Calculated properties

crystal  symmetry  case  functional  remark  result
B6N5P  No. 8  (001)-plane biaxial strain: -4.5%, cell clamped out of plane  rev-vdW-DF2  -  average nearest-neighbour interatomic distance 1.457 Å; shortest center-to-vertex distance in the P coordination polyhedron 1.906 Å; distance from phosphorus to the furthest atom in its first coordination sphere 1.920 Å
GeSi3O8  Cmmm  +3% biaxial strain in the (010) plane, other dimensions held  PBE  -  average nearest-neighbour interatomic distance 1.826 Å; shortest center-to-vertex distance in the Ge coordination polyhedron 1.919 Å; distance from germanium to the furthest atom in its first coordination sphere 1.930 Å
lead silicide (Pb3Si5)  No. 156  keeping the Pb3Ge5 lattice  PBEsol  -  average nearest-neighbour interatomic distance 2.524 Å; average Si-site bond length (first coordination sphere) 2.438 Å
intermetallic AuCu3Sn4  No. 12  [010]–[100] shear strain: +1.5%  PBEsol  -  average nearest-neighbour interatomic distance 2.587 Å; shortest center-to-vertex distance in the Cu coordination polyhedron 2.492 Å; distance from copper to the furthest atom in its first coordination sphere 2.784 Å
lead oxide (PbO)  -  freestanding sheet, uniaxial strain of +2% parallel to the shortest primitive vector, no Poisson relaxation  PBEsol  -  average nearest-neighbour interatomic distance 2.322 Å; thickness excluding van der Waals radii 2.365 Å; shortest center-to-vertex distance in the Pb coordination polyhedron 2.322 Å; distance from lead to the furthest atom in its first coordination sphere 2.333 Å
Cd5Se2Te3  No. 119  [110]–[001] shear strain: +2.4%  PBEsol  -  average nearest-neighbour interatomic distance 2.713 Å; shortest center-to-vertex distance in the Te coordination polyhedron 2.785 Å; distance from tellurium to the furthest atom in its first coordination sphere 2.798 Å
scandium aluminum nitride (ScAlN2)  No. 156  keeping the GaAlN2 lattice  PBE  -  average nearest-neighbour interatomic distance 1.886 Å; mean distance d_avg of the 4 nearest atoms from the Sc site 1.995 Å
tungsten chromium oxide (W2CrO9)  No. 65  keeping the W2MoO9 lattice  PBE  doubtful  average nearest-neighbour interatomic distance 1.895 Å; mean distance d_avg of the 6 nearest atoms from the Cr site 1.880 Å